First-principles data

intermetallic CaSc2Cu9 (R-3m, #166) / r2SCAN meta-GGA / mean Bader basin volume (Ca) 12.8 Å³ / mean Bader basin volume (Sc) 11.7 Å³ / mean Bader basin volume (Cu) 15.5 Å³
NiPd2Cu (P4/mmm) / r2SCAN meta-GGA / mean Bader basin volume (Ni) 10.7 Å³ / mean Bader basin volume (Pd) 15.3 Å³ / mean Bader basin volume (Cu) 11.1 Å³
RaSb2F12 (C2) / r2SCAN+rVV10 / mean Bader basin volume (Ra) 26.6 Å³ / mean Bader basin volume (Sb) 8.3 Å³ / mean Bader basin volume (F) 15.2 Å³
intermetallic Mg3Zr2Ga3 (Pmmm, #47) / r2SCAN meta-GGA / mean Bader basin volume (Mg) 8.4 Å³ / mean Bader basin volume (Zr) 20.6 Å³ / mean Bader basin volume (Ga) 27.5 Å³